| Crystal | Space group | System | Functional | Remark | Result |
|---|---|---|---|---|---|
| δ-lithium metaaluminate | - | - | DFT-HSE06 | - | computed largest spacing between adjacent energy levels near the Fermi level 8.124 eV; computed electronic gap between occupied and empty levels 8.124 eV |
| Y₃Sc₂Al₂N₇ | R3̄m | Lu replacing Y (Lu_Y) (site 2 of 2), 1 out of 9 | DFT-HSE06 | doubtful: the cell isn't fully relaxed | computed largest spacing between adjacent energy levels near the Fermi level 1.103 eV; computed electronic gap between occupied and empty levels 1.103 eV |
| InGa₄Al₃P₈ | P4̄2m | - | DD-r2SCANH | - | computed largest spacing between adjacent energy levels near the Fermi level 2.437 eV; computed electronic gap between occupied and empty levels 2.437 eV |
| AlSc4N5 | R-3m | - | DFT-r2SCAN | - | computed largest spacing between adjacent energy levels near the Fermi level 0.535 eV; computed electronic gap between occupied and empty levels 0.535 eV |
| RaAgSF | P4/nmm | Hg replacing Ag (Hg_Ag), 1 out of 8 | DFT-HSE06 | - | computed largest spacing between adjacent energy levels near the Fermi level 0.943 eV; computed electronic gap between occupied and empty levels 0.364 eV; total magnetization of the cell 1 μB; maximum local spin moment 0.239 μB |
| Fr₃TeSe | P3 | neutral Se on the Te site (Se_Te) (site 1 of 2), 30-atom supercell | DFT-HSE06 | - | computed largest spacing between adjacent energy levels near the Fermi level 1.823 eV; computed electronic gap between occupied and empty levels 1.823 eV |
| NaTl3Cu4Te2O12 | C2/m | - | HSEsol | not the ground state | computed largest spacing between adjacent energy levels near the Fermi level 2.699 eV; computed electronic gap between occupied and empty levels 2.699 eV; maximum local spin moment 0.731 μB |
| Ga₅P₂As₂Sb | C2 | Si replacing Ga (Si_Ga) (next to 2 As and 2 P), 1 out of 15 | DFT-r2SCAN | - | computed largest spacing between adjacent energy levels near the Fermi level 1.187 eV; computed electronic gap between occupied and empty levels 0.000 eV |
| Rb₂AcLaS₄ | P2/m | - | DFT-PBEsol | - | computed largest spacing between adjacent energy levels near the Fermi level 2.590 eV; computed electronic gap between occupied and empty levels 2.590 eV |
| MgNiP2O7 | C2 | As substituting for O (site 1 of 4), 1 in 21 | DD-RSH-CAM | - | computed largest spacing between adjacent energy levels near the Fermi level 3.689 eV; computed electronic gap between occupied and empty levels 3.689 eV; total magnetization of the cell 7 μB; maximum local spin moment 1.858 μB |
| Ga₅AlSb₆ | Pmm2 | neutral O interstitial defect (Oᵢ), 24-atom supercell | SCAN0 | - | computed largest spacing between adjacent energy levels near the Fermi level 1.528 eV; computed electronic gap between occupied and empty levels 1.528 eV |
| BrCl | Cmcm | neutral Br-on-Cl antisite, 32-atom cell | r2SCANh | - | computed largest spacing between adjacent energy levels near the Fermi level 2.674 eV; computed electronic gap between occupied and empty levels 2.674 eV |